Calculations on trigonal Nb2SSe2Te (P3m1) (ordering with P3m1 symmetry, 31% of pairs unlike) with SCAN (remark: doubtful: it includes the strain energy of another functional's geometry) yield an energy difference ΔE with respect to the P3m1 arrangement having 8% dissimilar-atom pairs of 0.968 meV per atom.
Calculations on trigonal Mo2SSe2Te (P3m1) (ordering with P3m1 symmetry, 4% of pairs unlike) with rev-vdW-DF2 yield an energy difference ΔE with respect to the P3m1 arrangement having 8% dissimilar-atom pairs of 2.803 meV per atom.